Computed values

Formula	Symmetry	Case	Method	Strain perpendicular to the (001) plane [%]
rutile GeO2	P42/mnm	+1% (001) biaxial strain	DFT (PBEsol)	-0.600